interstitial Ga near the interface of amorphous SiO2 on amorphous InGaZnO4 (model 2), 2.3 Å from interface 2 in a-SiO2, bonded to 4 O for q = +3 and to 1 O for q = +1 | HSE06 (remark: one site in one model; not converged with the cell's size; its depth differs with its charge; this method missed its lab check; includes rebonding) | ΔQ between the relaxed geometries of charge states +3 and +1: 33.9 amu^½ Å
wurtzite GaN [P63mc], Cd on Ga's site next to Cd on Ga's site, net spin 1 μB at charge -1 and 0 μB at charge -2 | HSE06 (remark: the pair isn't bound at some charges) | mass-weighted atomic displacement between the relaxed -1 and -2 charge states: 1.35 amu^½ Å | largest atomic displacement between the -1 and -2 charge states: 0.07 angstrom
cubic Y2O3 [Ia-3], Co on Y's site, on the Y site with 6 O neighbours at a mean 2.28 Å, net spin 3 μB at charge -1 and 2 μB at charge -2, in a metastable form at charge -1 | DD-r2SCAN | mass-weighted atomic displacement between the relaxed -1 and -2 charge states: 6.77 amu^½ Å | largest atomic displacement between the -1 and -2 charge states: 0.81 angstrom
zinc-blende CdTe [F-43m], Ru on Cd's site, net spin 4 μB at charge 0 and 3 μB at charge -1 | HISS | mass-weighted atomic displacement between the relaxed 0 and -1 charge states: 2.21 amu^½ Å | largest atomic displacement between the 0 and -1 charge states: 0.05 angstrom
A-type lanthana, Ge substituting for La (Ge(La)), N↑ − N↓ equivalent to 1 μB at q = -2 and 0 μB at q = -3 | HISS (remark: one charge is never the lowest (negative U); it has rearranged away from the named sites) | mass-weighted atomic displacement between the relaxed -2 and -3 charge states: 3.62 amu^½ Å | largest atomic displacement between the -2 and -3 charge states: 0.19 angstrom
BN [F-43m], interstitial B, net spin 0 μB at charge +1 and 1 μB at charge 0, in a metastable form at charge +1 | r²SCAN | mass-weighted atomic displacement between the relaxed +1 and 0 charge states: 3.50 amu^½ Å | largest atomic displacement between the +1 and 0 charge states: 0.60 angstrom
tungsten on the hafnium site near the a-HfO2/1L-WSe2 interface, 1.8 Å deep in the a-HfO2 layer measured from interface 1, bonded to 5 O | HSE06+D3(BJ) (remark: one site in one model; one charge is only metastable; includes a wider rearrangement of the stack; not converged with the cell's size; this method missed its lab check; includes rebonding) | ΔQ between the relaxed geometries of charge states 0 and -2: 29.6 amu^½ Å
monoclinic HfO2 [P21/c], N on O's site next to N on O's site, on the O site with 3 Hf neighbours at a mean 2.08 Å and the O site with 3 Hf neighbours at a mean 2.08 Å, net spin 2 μB at charge +2 and 1 μB at charge +1 | DD-r2SCAN (remark: the spin is unsure) | mass-weighted atomic displacement between the relaxed +2 and +1 charge states: 2.65 amu^½ Å | largest atomic displacement between the +2 and +1 charge states: 0.13 angstrom
4H-silicon carbide, F–C defect pair (F(C)–C(Si)), Si_h–C_k site pair, total magnetization 1 μ_B (q = +2) and 0 μ_B (q = +1) | HISS (remark: may be a broken-symmetry spin state) | mass-weighted atomic displacement between the relaxed +2 and +1 charge states: 3.52 amu^½ Å | largest atomic displacement between the +2 and +1 charge states: 0.71 angstrom
interstitial O near the interface of SiO2 on the polar faces of 4H-SiC, 0.7 Å into the amorphous SiO2 from interface 1, the Si face, (0001), of 4H-SiC against SiO2, bonded to 1 C + 1 Si at charge +2, bonded to 1 Si at charge -2 | HSE06 (remark: one site in one model; one charge is only metastable; this method missed its lab check; includes rebonding) | ΔQ between the relaxed geometries of charge states 0 and -2: 6.1 amu^½ Å
interstitial O near the interface of amorphous Al2O3 on amorphous InGaZnO4, 1.5 Å into the amorphous InGaZnO4 from interface 2, bonded to 1 In + 2 O at charge +2, bonded to 1 Al + 1 Ga + 1 In + 1 Zn at charge -2 | HSE06 (remark: one site in one model; includes a wider rearrangement of the stack; not converged with the cell's size; its depth differs with its charge; this method missed its lab check; includes rebonding) | ΔQ between the relaxed geometries of charge states +1 and -2: 21.0 amu^½ Å
diamond cubic silicon [Fd-3m], O–Zn defect pair (O(i)–Zn(Si)), total magnetization (μB): 0 for q = 0, 1 for q = -1, metastable minimum for q = 0 | HISS | mass-weighted atomic displacement between the relaxed 0 and -1 charge states: 4.03 amu^½ Å | largest atomic displacement between the 0 and -1 charge states: 0.34 angstrom
magnesia [Fm-3m], Pt substituting for Mg (Pt(Mg)), N↑ − N↓ equivalent to 2 μB at q = 0 and 1 μB at q = -1 | r²SCAN | mass-weighted atomic displacement between the relaxed 0 and -1 charge states: 1.97 amu^½ Å | largest atomic displacement between the 0 and -1 charge states: 0.23 angstrom
zinc-blende gallium(III) arsenide, vacancy–Sn defect pair (V(As)–Sn(Ga)), N↑ − N↓ equivalent to 0 μB at q = 0 and 1 μB at q = -1 | DD-r2SCAN (remark: the same atoms are lower as another defect) | mass-weighted atomic displacement between the relaxed 0 and -1 charge states: 5.24 amu^½ Å | largest atomic displacement between the 0 and -1 charge states: 0.57 angstrom
bixbyite In2O3 [Ia-3], N on O's site, net spin 0 μB at charge +5 and 1 μB at charge +4 | HSE06 (remark: it has rearranged away from the named sites; an unsure charge correction; the same atoms are lower as another defect) | mass-weighted atomic displacement between the relaxed +5 and +4 charge states: 3.60 amu^½ Å | largest atomic displacement between the +5 and +4 charge states: 0.24 angstrom
diamond (carbon), Sn–vacancy pair (V(C)–Sn(C)), N↑ − N↓ equivalent to 1 μB at q = +1 and 2 μB at q = 0 | HSE06 | mass-weighted atomic displacement between the relaxed +1 and 0 charge states: 0.17 amu^½ Å | largest atomic displacement between the +1 and 0 charge states: 0.01 angstrom
cubic Sc2O3 [Ia-3], Zr on Sc's site, on the Sc site with 6 O neighbours at a mean 2.12 Å, net spin 1 μB at charge 0 and 0 μB at charge -1 | DD-r2SCAN (remark: one charge is never the lowest (negative U)) | mass-weighted atomic displacement between the relaxed 0 and -1 charge states: 1.99 amu^½ Å | largest atomic displacement between the 0 and -1 charge states: 0.13 angstrom
tetragonal germania, Mo substituting for Ge (Mo(Ge)), N↑ − N↓ equivalent to 0 μB at q = +2 and 1 μB at q = +1 | DD-r2SCAN | mass-weighted atomic displacement between the relaxed +2 and +1 charge states: 2.31 amu^½ Å | largest atomic displacement between the +2 and +1 charge states: 0.12 angstrom
calcium fluoride [Fm-3m], H interstitial (H(i)), N↑ − N↓ equivalent to 0 μB at q = +1 and 1 μB at q = 0 | HISS (remark: one charge is never the lowest (negative U)) | mass-weighted atomic displacement between the relaxed +1 and 0 charge states: 4.54 amu^½ Å | largest atomic displacement between the +1 and 0 charge states: 1.92 angstrom
beta-Ga2O3 [C2/m], S on O's site next to a vacancy of Ga, on the Ga site with 4 O neighbours at a mean 1.84 Å and the O site with 3 Ga neighbours at a mean 1.87 Å, net spin 1 μB at charge +2 and 0 μB at charge +1, in a metastable form at charge +1 | DD-r2SCAN (remark: it has rearranged away from the named sites; one charge is never the lowest (negative U); the same atoms are lower as another defect) | mass-weighted atomic displacement between the relaxed +2 and +1 charge states: 4.59 amu^½ Å | largest atomic displacement between the +2 and +1 charge states: 0.35 angstrom
HfZrO4 [Pc], C on O's site, on the O site with 2 Hf + 2 Zr neighbours at a mean 2.19 Å, and after taking an electron on the O site with 2 Hf + 2 Zr neighbours at a mean 2.19 Å, net spin 0 μB at charge +4 and 1 μB at charge +3, in a metastable form at charge +3 | DD-r2SCAN (remark: it has rearranged away from the named sites) | mass-weighted atomic displacement between the relaxed +4 and +3 charge states: 4.59 amu^½ Å | largest atomic displacement between the +4 and +3 charge states: 0.30 angstrom
an O vacancy near the interface of HfO2 on Ga-terminated GaAs(001), 3.5 Å into the amorphous HfO2 from interface 2, the lower cation-terminated (001) face of GaAs against HfO2, at a site bonded to 2 Hf | HSE06 (remark: one site in one model; one charge is only metastable; includes a wider rearrangement of the stack; the defect moves or rebonds away from this site; a lower structure may be missing; this method missed its lab check; includes rebonding) | ΔQ between the relaxed geometries of charge states +2 and 0: 24.7 amu^½ Å
cassiterite (stannic oxide), vacancy on the Sn sublattice (V(Sn)), total magnetization (μB): 1 for q = -1, 2 for q = -2, metastable minimum for q = -1 | DD-r2SCAN (remark: may be a broken-symmetry spin state; one charge is never the lowest (negative U)) | mass-weighted atomic displacement between the relaxed -1 and -2 charge states: 2.86 amu^½ Å | largest atomic displacement between the -1 and -2 charge states: 0.15 angstrom
tetragonal STO [I4/mcm], Ir substituting for Ti (Ir(Ti)), N↑ − N↓ equivalent to 1 μB at q = 0 and 0 μB at q = -1 | r²SCAN (remark: depends on the cell's size; may include a distortion of the host itself) | mass-weighted atomic displacement between the relaxed 0 and -1 charge states: 1.47 amu^½ Å | largest atomic displacement between the 0 and -1 charge states: 0.06 angstrom